Computed values

At the r2SCAN + SOC level, Y3Sb5O12 in I-43m shows a spin splitting of the valence band of 0.00 meV, a spin-orbit-induced spin splitting in the conduction band of 17 meV and a spin-splitting parameter α of the conduction band of 0.19 eV Å.
At the r2SCAN + SOC level, tetragonal Ba4NpN5 in I4, tetragonal shows a spin splitting of the valence band of 6 meV, a spin-splitting coefficient αVB of 0.11 eV Å and a spin-orbit-induced spin splitting in the conduction band of 13 meV.
At the r2SCAN + SOC level, triclinic LiV3O6(TeO3)2 in P-1, triclinic shows a spin splitting of the valence band of 0.00 meV, a spin-splitting coefficient αVB of 0.00 eV Å, a spin-orbit-induced spin splitting in the conduction band of 0.00 meV and a spin-splitting parameter α of the conduction band of 0.00 eV Å.
According to r2SCAN + SOC, orthorhombic Ba3SnTeS4 in Cmcm, orthorhombic has a spin splitting of the valence band of 0.00 meV, a spin-splitting coefficient αVB of 0.00 eV Å, a spin-orbit-induced spin splitting in the conduction band of 0.00 meV and a spin-splitting parameter α of the conduction band of 0.00 eV Å.
According to r2SCAN + SOC, monoclinic Sr2PtHfO6 in P21/c, monoclinic has a spin splitting of the valence band of 0.00 meV, a spin-splitting coefficient αVB of 0.00 eV Å, a spin-orbit-induced spin splitting in the conduction band of 0.00 meV and a spin-splitting parameter α of the conduction band of 0.00 eV Å.
At the r2SCAN + SOC level, trigonal RaInIO6 in P312, trigonal shows a spin splitting of the valence band of 78 meV and a spin-orbit-induced spin splitting in the conduction band of 0.00 meV.
At the r2SCAN + SOC level, cubic Cs2AgLuF6 in Fm-3m, cubic shows a spin splitting of the valence band of 0.00 meV, a spin-splitting coefficient αVB of 0.00 eV Å, a spin-orbit-induced spin splitting in the conduction band of 0.00 meV and a spin-splitting parameter α of the conduction band of 0.00 eV Å.
At the r2SCAN + SOC level, triclinic NaAcP2S6 in P-1, triclinic shows a spin splitting of the valence band of 0.00 meV, a spin-splitting coefficient αVB of 0.00 eV Å, a spin-orbit-induced spin splitting in the conduction band of 0.00 meV and a spin-splitting parameter α of the conduction band of 0.00 eV Å.